DFT results

With DFT-r2SCAN, we obtain for the (081) face of orthorhombic niobium boride (Nb5B6) (#65) a surface energy of 3.1 J/m2.
Calculations on a (011)-oriented orthorhombic Tb-Ni-Al compound Tb2Ni2Al surface (#71) (nonmagnetic calculation) with DFT-r2SCAN yield a surface energy of 1.3 J/m2.
With r2SCAN+rVV10, we obtain for the (111) surface of Gd3InO (Pm-3m) a surface energy of 1.3 J/m2.
With r2SCAN+D4, we obtain for a (001)-oriented orthorhombic germanium monosulfide surface a surface energy of 0.3 J/m2.
Calculations on a (21-1)-oriented triclinic ordered Zr0.75Ti0.25O2 surface (#2) with DFT-r2SCAN yield a surface energy of 1.1 J/m2.
Calculations on the (112) surface of PmAlSi (I41md) with DFT-r2SCAN yield a surface energy of 1.1 J/m2.
Calculations on a (301)-oriented α-germanium selenide surface (#62) with r2SCAN+rVV10 yield a surface energy of 0.3 J/m2.
With r2SCAN+U, we obtain for the (10-1) surface of BaCa3Ni4(SO4)8 (C2) a surface energy of 0.7 J/m2.
Calculations on the (010) surface of SrCaAl2Si2N6 (P1) with DFT-r2SCAN yield a surface energy of 1.5 J/m2.
Calculations on a (10-1)-oriented monoclinic ordered IrAs2.875P0.125 surface (#6) with DFT-r2SCAN yield a surface energy of 1.4 J/m2.
With r2SCAN+rVV10, we obtain for a (20-1)-oriented monoclinic ordered CuAlTe1.5Se0.5 surface (#5) a surface energy of 0.6 J/m2.
Calculations on a (113)-oriented tetragonal ordered Co3Ge0.5Si0.5 surface (#123) with DFT-r2SCAN yield a surface energy of 2.1 J/m2.